Calculated properties

Calculations on a NiSi3 gate on HfSiO4 with DFT (r2SCAN) (remark: a learned potential made the glass; this method failed a lab check: effective work function on HfO₂) yield an effective metal work function of 4.31 eV.
With DFT (r2SCAN), we obtain for a Cd3Ru gate on SiO2 (remark: a learned potential made the glass) an effective metal work function of 3.70 eV, a vacuum work function of the electrode cleaved from the insulator of 3.89 eV and an ideal work of separation with unrelaxed surfaces of 0.110 J m-2.